HSE06 on r2SCAN+rVV10 geometries run on wurtzite ZnO with 4 Be on Zn sites in a 16-formula-unit supercell, single SQS, relaxed to zero stress (remark: not checked against measurements; the rock-salt cell is probably only metastable; the rock-salt cell is far from its ideal form; functionals give different forms of the rock-salt cell; the wurtzite cell's phonons weren't tested) finished: energy relative to rock salt = -321.1 meV per formula unit